DFT results

Crystal  Case  Method  Net spin on all the N atoms [electrons]  Net spin on all the O atoms [electrons]  Net spin on all the Si atoms [electrons]
β-silicon nitride  N-site O neighboring a N monovacancy, q = -1, S = 1/2, at the N site with 3 Si neighbors (avg. 1.73 Å) and the N site with 3 Si neighbors (avg. 1.74 Å), approximately Cs symmetry  DD-PBE0 on HSE06 geometries  0.24  0.03  0.73